With HSE06, we obtain for Li2TaNbO6 (lithium tantalum niobium oxide) (space group R3) (remark: doubtful: it includes the strain energy of another functional's geometry) an energy of mixing from LiNbO3 and LiTaO3 in the R3c structure of 2.469 meV/atom.

With PBE, we obtain for ZnSc2N2F2 (space group F-43m) a formation energy of -1.8 eV/atom.

With PBE, we obtain for RuCoAl2 (space group P4/mmm) (remark: doubtful: it includes the strain energy of another functional's geometry) a formation energy of -0.6 eV/atom.

With GFN1-xTB (tight binding), we obtain for a neutral C vacancy in Ge5C (space group P3m1) (24-atom cell) a density of states within about 0.4 eV of the Fermi level of 0.276 states/eV per atom.